- bare (0001) face of beta-Si$_3$N$_4$, surface Si atom (bonded to 3 N, and to N of the adsorbate; 0.1 Å below the adsorbate-free surface's top heavy atom) beside the adsorbed product of the step Hf(NEtMe)4 → Hf(NEtMe)3* + NEtMe*, coverage 0.67 × 10¹⁴ cm⁻²: r²SCAN ΔSCF on r²SCAN+rVV10 geometries (remark: its lab check passed, but had no case like this; the surface is metastable, as it has a lower form; the product may have lower forms) BE(Si 2p3/2) relative to E$_{vac}$ of the surface prior to adsorption (single-line experimental calibration) 106.18 eV, XPS chemical shift of Si 2p3/2 from the substrate component -0.63 eV, initial-state Si 2p3/2 chemical shift referenced to the substrate signal -0.62 eV, final-state (screening) contribution to the Si 2p3/2 binding energy shift from the substrate line -0.01 eV
- adsorbate-free W (110) facet, Cl atom (bonded to 3 W of the surface; one of 2 alike) of reacted BCl3 (split into BCl (on W) and 2 × Cl (on W)), coverage 0.88 × 10¹⁴ cm⁻²: RPBE ΔSCF on r²SCAN+rVV10 geometries (remark: its lab check passed, but had no case like this; other products may be lower) Cl 2p3/2 XPS peak position on a Fermi-referenced binding-energy scale calibrated with one measured line 199.61 eV
- low-density a-InGaZnO$_4$ (ρ = 5.24 g/cm³), Ga atom (bonded to 4 O at 1.85 to 1.97 Å), defect-free, melt-quenched sample 1: HSE06 on r²SCAN geometries (remark: such values missed their lab check; a learned potential made the glass) gallium-71 quadrupolar coupling C_Q -22.9 MHz
- amorphous In-Zn oxide (In:Zn = 1:5), O atom (bonded to 4 Zn; 2.84 Å from the defect) at an O vacancy holding two H (charge +2; as one H on metal and a hydroxyl; the missing O was bonded to 1 In and 3 Zn; nearest metals Zn at 1.9 Å, Zn at 2.2 Å, In at 2.3 Å, Zn at 2.8 Å and Zn at 3.1 Å): DFT-r2SCAN (remark: not checked against measurements; a learned potential made the glass; without the cell's charged background, about 0.2 eV higher per unit of positive charge; with the core hole its sign may differ) ΔE$_B$(O 1s, initial state) with respect to the pristine-film O average 0.57 eV, initial-state contribution to the O 1s binding energy shift, referenced to the same atom with no defect present 0.20 eV
- Pca2₁ ZrO$_2$ with 6.25% Gd on cation sites, compensated by vacancies on 1.56% of O sites, (001) film, ε$_{xx}$ = ε$_{yy}$ = +3%, single SQS cell (Zr$_{30}$Gd$_2$O$_{63}$): HSE06 on r²SCAN+rVV10 geometries (remark: not checked against measurements; 4f levels left out) calculated band-gap energy (counting any defect levels) 5.0 eV
- hydroxylated monoclinic HfO2(-111), with 2.3 terminal OH and 2.3 bridging OH per nm², As atom (bonded to 3 H, and to Hf of the surface) of intact adsorbed AsH3, coverage 0.76 per nm²: r²SCAN ΔSCF on r²SCAN+rVV10 geometries (remark: not checked against measurements) shift in As 3d5/2 core ionisation energy relative to arsenic attached to 3 H in AsH$_3$ gas -0.80 eV, As 3d5/2 binding-energy shift excluding final-state relaxation, relative to As coordinated to 3 H in gaseous AsH$_3$ 0.74 eV, final-state relaxation contribution to the As 3d5/2 chemical shift from arsenic bonded to 3 hydrogen atoms in the free AsH$_3$ molecule -1.54 eV
- quartz (SiO$_2$) (P3$_2$21), carbon at the silicon position next to tin at the silicon position, charge +1, C1 symmetry, local vibrational mode: the 2nd highest of 2: DFT-r2SCAN (remark: its lab check passed, but had no case like this) vibrational frequency in the harmonic approximation 1480 cm^-1, harmonic LVM frequency (defect carbon as ¹³C instead of ¹²C) 1442 cm^-1
- SiC (P6$_3$mc), N on C's site at the single Shockley stacking fault (3,1) on (0001), 4H polytype, Zhdanov notation read towards the Si face, charge state +1: r²SCAN (VASP) (remark: not checked against measurements; uncertain by about 0.005 eV from the potential step across the fault) segregation energy (on the site nearest the fault plane, negative if bound, from the bulk's hexagonal site, from the side of the polar fault on which the guest's energy is lower) 0.113 eV, segregation energy (on the lowest site near the fault, negative if bound, from the bulk's hexagonal site, from the side of the polar fault on which the guest's energy is lower) 0.002 eV
- gaseous Ti(NMe2)3(OSiH3): PBE0-D3(BJ) interatomic distance between the central titanium atom and the nitrogen atom of the ligand 1.884 Å, interatomic distance between the central titanium atom and the oxygen atom of the ligand 1.843 Å, intrinsic atomic orbital (IAO) charge of the central Ti atom 1.36 e, QTAIM charge on the central Ti 2.16 e
- a-Al$_2$O$_3$ slab with 7.2 surface OH per nm², reaction O-[C4H12NSi]* + AlMe2(OiPr) → O-AlMe(OiPr)* + [C4H12NSi]Me (AlMe2(OiPr) = isopropoxodimethylaluminium) at a full inhibitor layer of bis(dimethylamino)dimethylsilane (bound by SiMe2(NMe2)2 + H* → SiC4H12N* + C2H7N; 1.8 per nm²), less one molecule per cell,, 1.11 nm² surface unit cell: ωB97M-V//r²SCAN+rVV10 (remark: not checked against measurements; from a constrained structure, not a true saddle; one patch of a glass that a learned potential made; other bonds change too; the slab has a lower form) transition-state energy relative to the separated reactants -0.85 eV, activation energy from the adsorbed state 1.72 eV
- amorphous phase of In-Ga-Zn-O with 1:4:1 cation stoichiometry, Ga atom (bonded to 5 O; 3.99 Å from the defect) at interstitial H (charge -1; as H on metal; nearest metals Zn at 1.6 Å, Ga at 1.8 Å, Ga at 2.7 Å, Ga at 3.4 Å and Ga at 3.4 Å): DFT-r2SCAN (remark: not checked against measurements; a learned potential made the glass; usually not the lowest form at this charge; without the cell's charged background, about 0.2 eV higher per unit of positive charge; with the core hole its sign may differ) ΔE$_B$(Ga 1s, initial state) with respect to the pristine-film Ga average -0.43 eV, initial-state contribution to the Ga 1s binding energy shift, referenced to the same atom with no defect present -0.01 eV
- a-SiCN:H (39 at.% H, Si$_{36}$N$_{22}$C$_{28}$H$_{54}$), reaction Si-N + HCl → Si-Cl + H-N of one molecule with one Si-N bond, at one 1.77 Å bond picked for a low transition state, with the attacked Si bonded to 1 H, 1 N and 2 C, and the leaving N to 1 H and 2 Si at angles of 114° and 121° to the bond: r²SCAN+rVV10 (remark: this method missed its lab check on reaction energies; the glass is a bond-switching model) G(products) − G(reactants) at 25 °C with each gas at 1 bar -1.07 eV, G(products) − G(reactants) at 400 °C with each gas at 1 bar -0.51 eV, G(products) − G(reactants) at 900 °C with each gas at 1 bar 0.21 eV